r2SCAN gives PdAgAuSe [Amm2] (1 + 1 superlattice) a density of 10.99 g/cm^3, a ⟨d_NN⟩ of 2.554 Å, an a-axis lattice constant of 5.958 Å, a cell length b of 8.926 Å, a c-axis lattice parameter of 5.571 Å and a mean nearest-neighbour (NN) distance of silver for a coordination number of 13 of 3.106 Å.